First-principles data

Crystal, Symmetry, Theory, Remark, Top optical phonon [cm⁻¹]
Cu2HgSiSeS2Te, "Cm, no. 8", GGA-PBEsol, without LO-TO splitting, 445
ZrTa3Sn2, "Fmm2, no. 42", PET-OMAD-S (machine-learned potential), without LO-TO splitting, 276
In3Ga2BAs6, "P3m1, no. 156", GFN1-xTB (tight binding), without LO-TO splitting, 554
alpha-cesium perrhenate, "I4_1/amd, no. 141", GGA-PBEsol, without LO-TO splitting, 979
ZnSnSe, "P3m1, no. 156", PET-MAD-S 1.6 (machine-learned potential), without LO-TO splitting, 155
Li2CAs2, "I4/mmm, no. 139", GGA-PBEsol, without LO-TO splitting, 1047
Cr2Fe, "Cmcm, no. 63", PET-OMat-S (machine-learned potential), without LO-TO splitting, 303
NaMgSbI6, "P312, no. 149", GGA-PBEsol, without LO-TO splitting, 215
FePtPdNi, "Pmm2, no. 25", MACE-MPA-0 (machine-learned potential), without LO-TO splitting, 236
YUO4, I41/amd, GGA-PBEsol, without LO-TO splitting, 605
Pd4Au5, C2/m, PET-MAD-S 1.6 (machine-learned potential), without LO-TO splitting, 167
Y2Pd5Si2, "P4/mmm, no. 123", GGA-PBEsol, without LO-TO splitting, 444
Hf3Sn, "Pm-3n, no. 223", GGA-PBEsol, without LO-TO splitting, 206
Mg2PdAl, "P4/mmm, no. 123", r²SCAN, without LO-TO splitting, 350
La5As4Sb, "R-3m, no. 166", SevenNet-l3i5 (machine-learned potential), without LO-TO splitting, 164
FePtNi4, "C2/m, no. 12", MACE-MPA-0 (machine-learned potential), without LO-TO splitting, 241
Ir2B3, "P6_3/mmc, no. 194", MACE-MPA-0 (machine-learned potential), doubtful: it relaxed to a cell whose proportions differ from the given one's by over 8%; without LO-TO splitting, 671
Mn13Co2, "C2/m, no. 12", PET-OMat-S (machine-learned potential), without LO-TO splitting, 261
BaBi, "P6_3/mmc, no. 194", MACE-MPA-0 (machine-learned potential), without LO-TO splitting, 89
InBPAs, "Pmn2_1, no. 31", GGA-PBEsol, without LO-TO splitting, 683
Ag3Cd, "Pm-3m, no. 221", PET-OMAD-S (machine-learned potential), without LO-TO splitting, 163
Cr6Al2O, "P-3m1, no. 164", MACE-MPA-0 (machine-learned potential), doubtful: it relaxed to a cell whose proportions differ from the given one's by over 8%; without LO-TO splitting, 297
Sc6In2BN, "P4/mmm, no. 123", SevenNet-0 (machine-learned potential), without LO-TO splitting, 566
LiMgAsO4, "I-4, no. 82", HSE, without LO-TO splitting, 854